Calculated properties

crystal, space group, system, functional, remark, result
tetragonal WNi3In2, #123, -, DFT (r2SCAN), -, electronic density of states near the Fermi level (within about 0.2 eV) 0.677 states/eV per atom
monoclinic LaAg3Ga, #8, -, PET-OMat-S (machine-learned potential), -, softest optical mode frequency at q = 0 (negative if unstable) 26.20 cm-1
orthorhombic Ta2Pd, #69, -, DFT (r2SCAN), -, electronic density of states near the Fermi level (within about 0.2 eV) 0.750 states/eV per atom; avg. Fermi velocity vF 4.672 10⁵ m/s
orthorhombic In6PSb5, #21, -, PBE0, -, cell volume per atom 33.2 Å³/atom
Cs5CuSbAs, R3m, -, DFT-PBEsol, -, cell volume per atom 39.7 Å³/atom
trigonal ordered Mg2Si0.5Ge0.5O4, #156, -, r²SCAN+D3(BJ), -, "orientationally averaged effective hole mass (harmonic average) 3.901 mₑ; highest zone-center phonon frequency of the computed cell 961.7 cm-1; energy of mixing ΔE_mix (reference states: Mg2SiO4 and Mg2GeO4, both in space group P-3m1) 1.265 meV/atom"
Na2SnCl5F, Cm, -, SG4, doubtful: it includes the strain energy of another functional's geometry, "energy of mixing ΔE_mix (reference states: Na2SnF6 and Na2SnCl6, both in space group P-31m) 3.401 meV/atom"
orthorhombic Cd2ZnSeSTe, #44, -, DFT-PBEsol, -, cell volume per atom 26.7 Å³/atom
CuFePtNi3, P4mm, -, PBEsol+DMFT, -, largest long-lived d-shell local moment in the paramagnetic state 2.400 Bohr magnetons; largest unscreened (instantaneous) d-shell local moment 2.692 Bohr magnetons
monoclinic NaAlSe2, #15, "+1.6% biaxial strain parallel to (001), zero out-of-plane strain", hybrid DFT (HSE06), -, calculated lowest direct band-gap energy E_dir 3.551 eV
monoclinic Li2CrOF5, #8, -, vdW-DF2, doubtful: it includes the strain energy of another functional's geometry, ΔHf -2.84 eV per atom
monoclinic Sc6Lu2InS3, #12, -, DFT (r2SCAN), -, cell volume per atom 22.1 Å³/atom
monoclinic GeCu2O4, #15, -1.2% axial strain in the [100] direction, MACE-MPA-0+D3(BJ) (machine-learned potential), -, elastic strain energy 0.960 meV/atom; axial stress under uniaxial loading (tensile positive) -2.279 GPa
TaReMoP3, Cm, -, DFT-PBEsol, -, longitudinal wave velocity of the polycrystalline aggregate 6.263 km s⁻¹; polycrystalline transverse sound velocity 3.546 km s⁻¹; ΘD (elastic) 482.6 K
tetragonal LaMo2Sn2C, #123, -, DFT (r2SCAN), -, ΔHf -0.23 eV per atom
InAl2PAs2, Imm2, -, hybrid DFT (HSE06), -, calculated band gap Eg 2.21 eV